Calculated properties

Formula	Case	Functional	Remark	Result
gas-phase dissociative ionization e⁻ + Sn(NHMe)(NEtMe) → Sn(NHMe) + NEtMe⁺ (rearranged) + 2 e⁻	-	ωB97M-V//ωB97X-D3(BJ)	not checked against measurements	thermochemical threshold Eth(0 K) 7.79 eV
amorphous multicomponent oxide with In, Ga and Zn cations in a mole ratio of 2:3:1	O atom (bonded to 1 In, 1 Ga and 2 Zn; 2.75 Å from the defect) at an O vacancy holding one H (charge +1; as H on metal; the missing O was bonded to 1 In and 2 Ga; nearest metals Ga at 1.8 Å, In at 2.2 Å, Ga at 2.9 Å, Ga at 3.4 Å and Ga at 3.6 Å)	LAK on r2SCAN geometries	such values missed their lab check; a learned potential made the glass; includes a lasting rearrangement of the glass	¹⁷O quadrupolar coupling constant C_Q 4.29 MHz